## orthorhombic Ta2Nb3 (Fmmm)
GGA-PBEsol results
bulk modulus: 192 GPa

## cubic Sr3BiO (Pm-3m)
r²SCAN results
bulk modulus: 41 GPa

## cubic Ca6ZrSe8 (Fm-3m)
GGA-PBEsol results
bulk modulus: 46 GPa

## trigonal MoTi5C4Si2 (P3m1)
GGA-PBEsol results
bulk modulus: 210 GPa

## Sn3S3Se2Te (R3)
PET-OMAD-S+D3(BJ) (machine-learned potential) results
remark: doubtful: it relaxed to a cell whose proportions differ from the given one's by over 8%
bulk modulus: 45 GPa

## hexagonal tantalum tetraboride (P63/mmc)
GGA-PBEsol results
bulk modulus: 270 GPa

## cubic AgSF6 (Fm-3m)
LDA results
bulk modulus: 65 GPa

## orthorhombic MgMn3STe3 (Amm2)
PET-OMat-S (machine-learned potential) results
remark: not the ground state
bulk modulus: 41 GPa

## rhombohedral KLa2FeO6 (R-3)
GGA-PBEsol results
bulk modulus: 66 GPa

## monoclinic GeSnSSe (Cm)
MACE-MPA-0 (machine-learned potential) results
bulk modulus: 16 GPa

## trigonal PbGeTeO6 (P312)
SevenNet-0 (machine-learned potential) results
bulk modulus: 95 GPa

## TaCu (P-6m2)
GGA-PBEsol results
bulk modulus: 177 GPa

## rhombohedral Al3B2P5 (R3m)
PET-MAD-S 1.6 (machine-learned potential) results
bulk modulus: 96 GPa

## tetragonal Sc7GaN8 (P4/mmm)
PET-OMAD-S (machine-learned potential) results
bulk modulus: 192 GPa

## monoclinic Sc2InAlN4 (Pm)
GGA-PBEsol results
bulk modulus: 142 GPa

## cubic MgHf3N4 (Pm-3m)
PET-OMAD-S (machine-learned potential) results
bulk modulus: 220 GPa